DFT results

According to r²SCAN, the (10-10) surface of NbCrSi (P-62m) (5.7 Å film) (remark: doubtful) has a specific surface energy of 2.64 J/m².

At the PET-OMAD-S (machine-learned potential) level, a (101̄0)-oriented KRhTe₂ surface (P3̄m1) (10.6 Å film) shows a specific surface energy of 0.45 J/m².

At the HSE03 level, a (112̄0)-oriented TlAsTe₂ surface (R3m) (6.2 Å film) (remark: doubtful: it includes the strain energy of another functional's geometry) shows a specific surface energy of 0.19 J/m².

According to GGA-PBEsol, a (100)-oriented Sr₂Ag₂NiO₂Se₂ surface (I4/mmm) (5.9 Å film) (remark: doubtful: the cell's symmetry or starting geometry may have kept it from a lower structure) has a specific surface energy of 0.96 J/m².

At the GGA-PBEsol level, the (100) surface of Ti3SnC (P4/mbm) (5.9 Å film) shows a specific surface energy of 2.33 J/m².

According to DFT-LDA, a (001)-oriented scheelite-type KTcO₄ surface (6.3 Å film) (remark: doubtful: it includes the strain energy of another functional's geometry) has a specific surface energy of 0.30 J/m².

According to GGA-PBEsol, a (101)-oriented YSc₄Ir₅ surface (P4/mmm) (9.5 Å film) has a specific surface energy of 2.43 J/m².

According to HSE, a (101)-oriented K₂OsO₂Cl₄ surface (I4/mmm) (5.4 Å film) has a specific surface energy of 0.06 J/m².

At the HSE level, a (112̄0)-oriented TaWC₂ surface (P6̄m2) (5.9 Å film) (remark: doubtful: it includes the strain energy of another functional's geometry) shows a specific surface energy of 3.41 J/m².

According to r2SCAN+D3(BJ)-ATM, the (010) surface of Mg6Pd5Sn (Immm) (10.0 Å film) has a specific surface energy of 1.33 J/m².

According to r²SCAN, a (100)-oriented RbICl surface (P1̄) (9.1 Å film) has a specific surface energy of 0.18 J/m².

At the SevenNet-0 (machine-learned potential) level, a (100)-oriented AcZn₂VN₄ surface (I4̄2m) (13.4 Å film) shows a specific surface energy of 0.94 J/m².

According to GGA-PBEsol, a (100)-oriented Pd₅Sn surface (C2/m) (8.3 Å film) has a specific surface energy of 1.79 J/m².

At the r²SCAN level, the (11-20) surface of Zr4GaPN2 (P-6m2) (6.6 Å film) shows a specific surface energy of 1.83 J/m².

According to GGA-PBEsol, the (100) surface of PuRu2Si2 (I4/mmm) (4.1 Å film) has a specific surface energy of 2.26 J/m².

At the HSE03 level, a (110)-oriented IrGe surface (Pnma) (6.0 Å film) (remark: doubtful: it includes the strain energy of another functional's geometry) shows a specific surface energy of 1.81 J/m².

According to DFT-LDA, a (010)-oriented Y₃Au₄Ga₂ surface (C2/m) (9.0 Å film) (remark: doubtful: it includes the strain energy of another functional's geometry) has a specific surface energy of 1.62 J/m².

According to SG4, a (110)-oriented Nb₅Pt₄Cu surface (P4/mmm) (7.9 Å film) (remark: doubtful: it includes the strain energy of another functional's geometry) has a specific surface energy of 2.68 J/m².

At the HSE level, a (100)-oriented Pb₄CdS₅ surface (Immm) (4.1 Å film) (remark: doubtful: it includes the strain energy of another functional's geometry) shows a specific surface energy of 0.17 J/m².

At the HISS level, a (112̄0)-oriented RuTlTeO₆ surface (P312) (5.3 Å film) (remark: doubtful: it includes the strain energy of another functional's geometry) shows a specific surface energy of 0.90 J/m².

At the sX-LDA level, a (101̄0)-oriented β-Ca₃N₂ surface (3.5 Å film) (remark: doubtful: it includes the strain energy of another functional's geometry) shows a specific surface energy of 0.82 J/m².

At the DFT-LDA level, a (112̄0)-oriented InGaTe surface (P3m1) (8.3 Å film) (remark: doubtful: it includes the strain energy of another functional's geometry) shows a specific surface energy of 0.47 J/m².

At the HSE level, the (11-20) surface of BaGaGeH (P3m1) (10.8 Å film) shows a specific surface energy of 0.70 J/m².

At the HSE level, a (001)-oriented Ca₂LaSbO₆ surface (P2₁/c) (12.3 Å film) (remark: doubtful: the cells may differ in a second way, such as a distortion that only some of them made, so their differences needn't come from the stated change) shows a specific surface energy of 1.37 J/m².

According to MACE-MPA-0 (machine-learned potential), a (100)-oriented RbCuO₂ surface (C2/c) (6.4 Å film) has a specific surface energy of 0.26 J/m².

At the r²SCAN level, a (010)-oriented Ga₂Al₃P₄As surface (Imm2) (3.9 Å film) shows a specific surface energy of 0.75 J/m².

According to r2SCAN+D3(BJ)+SOC, a (110)-oriented NbRu₃Ge₂ surface (P4/mmm) (6.3 Å film) has a specific surface energy of 2.02 J/m².

According to GGA-PBEsol, the (001) surface of Y2FeC2 (C2/m) (16.9 Å film) has a specific surface energy of 2.05 J/m².

At the BEEF-vdW level, a (100)-oriented K₂Sn₃Te₅ surface (C2/m) (20.4 Å film) (remark: doubtful: it includes the strain energy of another functional's geometry) shows a specific surface energy of 0.19 J/m².

At the DFT-LDA level, a (112̄0)-oriented InBiO₂ surface (R3̄m) (8.4 Å film) (remark: doubtful: it includes the strain energy of another functional's geometry) shows a specific surface energy of 1.03 J/m².

According to rMS-RPBEl, a (101̄0)-oriented CsBr surface (P6₃/mmc) (12.9 Å film) (remark: doubtful: it includes the strain energy of another functional's geometry) has a specific surface energy of 0.10 J/m².

At the DFT-LDA level, a (010)-oriented RbAgHgSe₂ surface (C2/m) (8.8 Å film) (remark: doubtful: it includes the strain energy of another functional's geometry) shows a specific surface energy of 0.41 J/m².